DFT results

When RbCdSbBr2Cl4 (#5) is calculated with HSE06, the calculated E_gap is 4.10 eV.
We ran PBEsol on HfSnO4 (#65) (biaxially strained by -2.25% in the (100) plane) and found that its calculated E_gap is 2.53 eV.